Q: What does r2SCAN molecular dynamics give for one impact of a neutral 25 eV Cl atom on pristine ruthenium (0001) surface (perpendicular impact on a slab at 0 K, lateral offsets of 0.77 Å from an uppermost Ru and 1.30 Å from Ru lying 2.0 Å below the top, depth positive below the highest host atom) (remark: one trajectory, not a mean)?
A: The total kinetic energy of the slab atoms after 114.4 fs is 3.61 eV and the total kinetic energy of the slab atoms after 156.4 fs is 5.89 eV.

Task: estimate the r2SCAN molecular dynamics result for one impact of a neutral 25 eV Xe atom on bare monoclinic HfO2(-111) (incident along the normal, on a line that passes 0.80 Å from O 1.2 Å below the top and 1.59 Å from Hf 1.2 Å below the top, slab at 0 K, depths below the host's highest atom, negative above it) (remark: one trajectory, not a mean).
Answer: total kinetic energy of the slab atoms after 343.6 fs 9.47 eV and total kinetic energy of the slab atoms after 385.6 fs 6.98 eV

Q: What does r2SCAN molecular dynamics give for one impact of a neutral 35 eV Ar atom on GaN(0001), with three Cl for every four top Ga atoms (incident along the normal, on a line that passes 1.42 Å from Cl 1.8 Å above the top and 0.16 Å from Ga 0.1 Å below the top, slab at 0 K, depths below the host's highest atom, negative above it) (remark: the total energy wasn't well conserved; one trajectory, not a mean)?
A: The total kinetic energy of the slab atoms after 215 fs is 12.64 eV and the total kinetic energy of the slab atoms after 340.9 fs is 8.24 eV.

Q: What does r2SCAN molecular dynamics give for one impact of a neutral 25 eV Kr atom on pristine copper (111) surface (perpendicular impact on a slab at 0 K, lateral offsets of 0.71 and 1.90 Å from two uppermost Cu atoms, depth positive below the highest host atom and negative above) (remark: one trajectory, not a mean)?
A: The total kinetic energy of the slab atoms after 54.4 fs is 12.40 eV, the total kinetic energy of the slab atoms after 95.3 fs is 11.44 eV, the total kinetic energy of the slab atoms after 175.7 fs is 6.02 eV, the total kinetic energy of the slab atoms after 247.4 fs is 8.15 eV, the total kinetic energy of the slab atoms after 285.3 fs is 7.57 eV and the total kinetic energy of the slab atoms after 355.7 fs is 7.28 eV.

Task: estimate the r2SCAN molecular dynamics result for one impact of a neutral 25 eV Kr atom on bare (100) face of Si with tilted dimers in p(2×2) periodicity (normal incidence, aimed 0.1 Å from the topmost Si atom, impact parameters 0.10 Å to top-layer Si and 1.82 Å to Si lying 1.4 Å below the top, slab temperature 0 K, depth measured from the topmost host atom (negative above it)) (remark: one trajectory, not a mean).
Answer: total kinetic energy of the slab atoms after 610.3 fs 5.07 eV

Task: estimate the r2SCAN molecular dynamics result for one impact of a neutral 35 eV Ar atom on monolayer WSe₂ (θ_i = 0° from the normal, aim point 0.1 Å off the center of the widest top-layer gap, impact parameter b = 1.81 Å (top Se) and 1.94 Å (top Se), T_slab = 0 K, depth = 0 at the topmost host atom, positive downward) (remark: one trajectory, not a mean).
Answer: total kinetic energy of the slab atoms after 28.4 fs 2.60 eV, total kinetic energy of the slab atoms after 36.9 fs 6.39 eV, total kinetic energy of the slab atoms after 83.9 fs 12.94 eV, total kinetic energy of the slab atoms after 186 fs 8.36 eV, total kinetic energy of the slab atoms after 237.3 fs 9.00 eV and total kinetic energy of the slab atoms after 265.1 fs 19.13 eV

Q: What does r2SCAN molecular dynamics give for one impact of a neutral 5 eV F atom on isolated h-BN monolayer (normal incidence, on a line 0.71 Å from B and 0.73 Å from N, both at the top, slab at 0 K, depth measured down from the highest host atom, negative above it) (remark: one trajectory, not a mean)?
A: The total kinetic energy of the slab atoms after 115 fs is 3.22 eV, the total kinetic energy of the slab atoms after 156.8 fs is 2.63 eV and the total kinetic energy of the slab atoms after 198.7 fs is 3.10 eV.

Q: What does r2SCAN molecular dynamics give for one impact of a neutral 25 eV Ar atom on rearranged form of amorphous SiO2 with F (incident along the normal, aimed at a point 0.1 Å from the highest atom, which is F, on a line that passes 0.10 Å from F 0.8 Å above the top and 1.02 Å from Si 0.4 Å below the top, slab at 0 K, depths below the host's highest atom, negative above it) (remark: the total energy wasn't well conserved; one trajectory, not a mean; a learned potential made the glass)?
A: The total kinetic energy of the slab atoms after 109.3 fs is 11.48 eV, the total kinetic energy of the slab atoms after 309.9 fs is 5.95 eV, the total kinetic energy of the slab atoms after 513.9 fs is 3.72 eV, the total kinetic energy of the slab atoms after 708.9 fs is 2.26 eV and the total kinetic energy of the slab atoms after 945.9 fs is 1.37 eV.

Task: estimate the r2SCAN molecular dynamics result for one impact of a neutral 35 eV Ar atom on rearranged form of bare β-Si3N4(0001) (incident along the normal, aimed at a point 0.1 Å from the highest Si atom, on a line that passes 0.10 Å from Si 0.6 Å below the top and 1.66 Å from N at the top, slab at 0 K, depths below the host's highest atom, negative above it) (remark: one trajectory, not a mean).
Answer: total kinetic energy of the slab atoms after 50.3 fs 10.42 eV, total kinetic energy of the slab atoms after 70.6 fs 7.93 eV, total kinetic energy of the slab atoms after 90.8 fs 8.78 eV, total kinetic energy of the slab atoms after 110 fs 11.17 eV, total kinetic energy of the slab atoms after 151.1 fs 10.42 eV and total kinetic energy of the slab atoms after 276.4 fs 4.64 eV

Q: What does r2SCAN molecular dynamics give for one impact of a neutral 15 eV Ar atom on bare a-Al₂O₃ surface (along the surface normal, aimed 0.1 Å off the outermost atom (O), line of flight 0.10 Å from O at the top and 1.49 Å from Al 0.5 Å down from the top, substrate at 0 K, depths positive below the host's highest atom, negative above) (remark: the total energy wasn't well conserved; one trajectory, not a mean; a learned potential made the glass)?
A: The total kinetic energy of the slab atoms after 97.1 fs is 6.05 eV, the total kinetic energy of the slab atoms after 138.9 fs is 5.03 eV, the total kinetic energy of the slab atoms after 180.9 fs is 5.97 eV, the total kinetic energy of the slab atoms after 222.9 fs is 5.60 eV, the total kinetic energy of the slab atoms after 264.9 fs is 4.88 eV and the total kinetic energy of the slab atoms after 306.9 fs is 4.30 eV.

Q: What does r2SCAN molecular dynamics give for one impact of a neutral 35 eV Ar atom on dimerized Si₀.₅Ge₀.₅(100) (2×1) with one Cl adsorbed on every dimer atom (normal-incidence trajectory aimed 0.1 Å off the highest atom (Cl), 0.10 Å from Cl at height 2.0 Å above the top and 0.75 Å from top-level Ge, slab at 0 K, depths from the highest host atom, positive downward) (remark: one trajectory, not a mean)?
A: The total kinetic energy of the slab atoms after 53.5 fs is 28.45 eV, the total kinetic energy of the slab atoms after 75.4 fs is 18.75 eV, the total kinetic energy of the slab atoms after 99.5 fs is 18.12 eV, the total kinetic energy of the slab atoms after 123.8 fs is 13.46 eV, the total kinetic energy of the slab atoms after 165.8 fs is 8.85 eV and the total kinetic energy of the slab atoms after 500.9 fs is 8.57 eV.

Task: estimate the r2SCAN molecular dynamics result for one impact of a neutral 25 eV Ar atom on pristine MgO(100) (incident along the normal, aimed at a point 0.1 Å from the middle of the widest gap between the top atoms, on a line that passes 1.40 Å from O at the top and 1.45 Å from Mg at the top, slab at 0 K, depths below the host's highest atom, negative above it) (remark: the total energy wasn't well conserved; one trajectory, not a mean).
Answer: total kinetic energy of the slab atoms after 217.7 fs 4.79 eV

Q: What does r2SCAN molecular dynamics give for one impact of a neutral 5 eV H atom on pristine TiN(100) (along the normal, targeting a point 0.1 Å from the highest Ti, on a line 0.10 Å from Ti 0.2 Å under the top and 0.10 Å from N 2.2 Å under the top, slab at 0 K, depths under the host's highest atom (negative = above)) (remark: one trajectory, not a mean; leaves out the loss to the electrons, which may be larger)?
A: The total kinetic energy of the slab atoms after 0.3 fs is 0.00 eV, the total kinetic energy of the slab atoms after 2.1 fs is 0.01 eV, the total kinetic energy of the slab atoms after 3.9 fs is 0.03 eV, the total kinetic energy of the slab atoms after 6.1 fs is 0.06 eV, the total kinetic energy of the slab atoms after 7.1 fs is 0.19 eV and the total kinetic energy of the slab atoms after 9.2 fs is 0.28 eV.